{"compound": "TiAl₃", "space_group": "I4/mmm", "system": "(101) surface plane, top layer half a layer of Al, then Al, Al, Ti, Al, Al, Al and Ti", "method": "DFT (r2SCAN)", "outward relaxation of surface Al atoms relative to the slab center [angstrom]": 0.07}